Simulation summary

We ran GGA-PBEsol on In3 O2 (P$\bar{3}$m1) (wavelength: 633, thickness: 10) and found that its ΔR between polarizations at 633 nm is 51 points and its a* minus b* in the CIE L*a*b* colour space is 2.0. When N2 Sc1 Zr1 (R$\bar{3}$m) is calculated with r2SCAN+rVV10, the ΔR between polarizations at 633 nm is 13 points. When K8 Mo7 O24 Ta1 (Pm$\bar{3}$m) is calculated with r²SCAN, the ΔR between polarizations at 633 nm is 0 points, the mean interband contribution to Im ε between 800 and 2500 nm is 0.9, the volume-normalized absorption cross-section of a small spherical particle in water, averaged over λ = 700–1350 nm is 45.3 μm² per μm³ and the volume-normalized absorption cross-section of a small spherical particle in water, averaged over λ = 400–700 nm is 4.9 μm² per μm³. When Ag5 Br2 Cl4 (R$\bar{3}$m) is calculated with r²SCAN, the ΔR between polarizations at 633 nm is 4 points. When In3 O15 W5 (P4/mbm) is calculated with r²SCAN, the ΔR between polarizations at 633 nm is 2 points, the mean interband contribution to Im ε between 800 and 2500 nm is 5.3, the volume-normalized absorption cross-section of a small spherical particle in water, averaged over λ = 700–1350 nm is 25.7 μm² per μm³ and the volume-normalized absorption cross-section of a small spherical particle in water, averaged over λ = 400–700 nm is 10.8 μm² per μm³. We ran r²SCAN on N2 O1 Sc2 Y1 (P3m1) and found that its ΔR between polarizations at 633 nm is 8 points, its mean interband contribution to Im ε between 800 and 2500 nm is 13.3, its volume-normalized absorption cross-section of a small spherical particle in water, averaged over λ = 700–1350 nm is 25.7 μm² per μm³ and its volume-normalized absorption cross-section of a small spherical particle in water, averaged over λ = 400–700 nm is 21.4 μm² per μm³. When Lu1 Ni2 O4 (Fd$\bar{3}$m) is calculated with r²SCAN, the ΔR between polarizations at 633 nm is 0 points, the mean interband contribution to Im ε between 800 and 2500 nm is 3.1, the volume-normalized absorption cross-section of a small spherical particle in water, averaged over λ = 700–1350 nm is 11.4 μm² per μm³ and the volume-normalized absorption cross-section of a small spherical particle in water, averaged over λ = 400–700 nm is 8.7 μm² per μm³. When KSrBi2O6 (I-42m) is calculated with r²SCAN, the ΔR between polarizations at 633 nm is 3 points and the a* minus b* in the CIE L*a*b* colour space is -1.0. When N3 O1 Sc4 (Pm$\bar{3}$m) is calculated with r²SCAN, the ΔR between polarizations at 633 nm is 0 points, the mean interband contribution to Im ε between 800 and 2500 nm is 3.2, the volume-normalized absorption cross-section of a small spherical particle in water, averaged over λ = 700–1350 nm is 34.9 μm² per μm³ and the volume-normalized absorption cross-section of a small spherical particle in water, averaged over λ = 400–700 nm is 5.4 μm² per μm³. When Nd1 O3 Sr2 (Immm) is calculated with r2SCAN+rVV10, the ΔR between polarizations at 633 nm is 41 points, the mean interband contribution to Im ε between 800 and 2500 nm is 0.4, the volume-normalized absorption cross-section of a small spherical particle in water, averaged over λ = 700–1350 nm is 45.2 μm² per μm³ and the volume-normalized absorption cross-section of a small spherical particle in water, averaged over λ = 400–700 nm is 19.8 μm² per μm³. We ran r2SCAN+rVV10 on Zn4Sb3Te (I-42m) and found that its ΔR between polarizations at 633 nm is 19 points. We ran r²SCAN on Na4 Nb1 O4 (I$\bar{4}$2m) and found that its ΔR between polarizations at 633 nm is 13 points, its mean interband contribution to Im ε between 800 and 2500 nm is 3.0, its volume-normalized absorption cross-section of a small spherical particle in water, averaged over λ = 700–1350 nm is 30.4 μm² per μm³ and its volume-normalized absorption cross-section of a small spherical particle in water, averaged over λ = 400–700 nm is 11.4 μm² per μm³. When As1 S4 Th6 (C2/m) is calculated with r²SCAN, the ΔR between polarizations at 633 nm is 5 points, the mean interband contribution to Im ε between 800 and 2500 nm is 48.3, the volume-normalized absorption cross-section of a small spherical particle in water, averaged over λ = 700–1350 nm is 4.5 μm² per μm³ and the volume-normalized absorption cross-section of a small spherical particle in water, averaged over λ = 400–700 nm is 37.6 μm² per μm³. We ran r²SCAN on Ba3 O15 Ta5 (P4/mbm) and found that its ΔR between polarizations at 633 nm is 6 points and its a* minus b* in the CIE L*a*b* colour space is 6.0. We ran r2SCAN+rVV10 on Ge1 Li1 Mg4 Pd4 Sb3 (Pmm2) and found that its ΔR between polarizations at 633 nm is 9 points and its a* minus b* in the CIE L*a*b* colour space is 62. We ran r²SCAN on Ca3 Nd1 O4 (Pm$\bar{3}$m) and found that its ΔR between polarizations at 633 nm is 0 points, its mean interband contribution to Im ε between 800 and 2500 nm is 0.9, its volume-normalized absorption cross-section of a small spherical particle in water, averaged over λ = 700–1350 nm is 46.6 μm² per μm³ and its volume-normalized absorption cross-section of a small spherical particle in water, averaged over λ = 400–700 nm is 14.3 μm² per μm³.